Calculated properties

Task: estimate the an optimally tuned hybrid (PBE-based) result for pyrochlore Y2Hf2O7 [Fd-3m].
Answer: tuned fraction of short-range exact exchange 27.6 % and spatial spread of the Wannier orbital on which the hybrid functional is tuned 1.13 Å²

Q: What does an optimally tuned hybrid (PBE-based) give for Rb2Si4O9 [P63/m]?
A: The tuned fraction of short-range exact exchange is 35.8 % and the spatial spread of the Wannier orbital on which the hybrid functional is tuned is 0.83 Å².

Task: estimate the an optimally tuned hybrid (PBE-based) result for Al2LiNaTe4 [No. 82].
Answer: tuned fraction of short-range exact exchange 40.6 % and spatial spread of the Wannier orbital on which the hybrid functional is tuned 2.87 Å²

Q: What does an optimally tuned hybrid (PBE-based) give for Li3In3SiTe4Se4 [P2]?
A: The tuned fraction of short-range exact exchange is 35.4 % and the spatial spread of the Wannier orbital on which the hybrid functional is tuned is 3.19 Å².

Task: estimate the an optimally tuned hybrid (PBE-based) result for (As4SeS2)(As4S3)2 [Cm].
Answer: tuned fraction of short-range exact exchange 31.5 % and spatial spread of the Wannier orbital on which the hybrid functional is tuned 4.10 Å²

Q: What does an optimally tuned hybrid (PBE-based) give for cristobalite-type BAsO4?
A: The tuned fraction of short-range exact exchange is 32.7 % and the spatial spread of the Wannier orbital on which the hybrid functional is tuned is 1.72 Å².

Task: estimate the an optimally tuned hybrid (PBE-based) result for Al4PS2Br5 [Cmc21].
Answer: tuned fraction of short-range exact exchange 50.6 % and spatial spread of the Wannier orbital on which the hybrid functional is tuned 1.69 Å²

Task: estimate the an optimally tuned hybrid (PBE-based) result for In17CuSb6S36 [No. 6].
Answer: tuned fraction of short-range exact exchange 22.3 % and spatial spread of the Wannier orbital on which the hybrid functional is tuned 2.54 Å²

Task: estimate the an optimally tuned hybrid (PBE-based) result for Mg2Ca7Te4Se5 [No. 44].
Answer: tuned fraction of short-range exact exchange 41.4 % and spatial spread of the Wannier orbital on which the hybrid functional is tuned 2.99 Å²

Q: What does an optimally tuned hybrid (PBE-based) give for marshite (CuI)?
A: The tuned fraction of short-range exact exchange is 28.5 % and the spatial spread of the Wannier orbital on which the hybrid functional is tuned is 2.85 Å².

Task: estimate the an optimally tuned hybrid (PBE-based) result for AlGeSe [No. 166].
Answer: tuned fraction of short-range exact exchange 25.5 % and spatial spread of the Wannier orbital on which the hybrid functional is tuned 2.29 Å²

Task: estimate the an optimally tuned hybrid (PBE-based) result for Na3TlLa4Se8 [R-3m].
Answer: tuned fraction of short-range exact exchange 34.2 % and spatial spread of the Wannier orbital on which the hybrid functional is tuned 4.08 Å²

Q: What does an optimally tuned hybrid (PBE-based) give for CuCdGaS3 [Cm]?
A: The tuned fraction of short-range exact exchange is 26.2 % and the spatial spread of the Wannier orbital on which the hybrid functional is tuned is 0.79 Å².

Task: estimate the an optimally tuned hybrid (PBE-based) result for CsSi3BP4 [No. 11].
Answer: tuned fraction of short-range exact exchange 21.2 % and spatial spread of the Wannier orbital on which the hybrid functional is tuned 2.85 Å²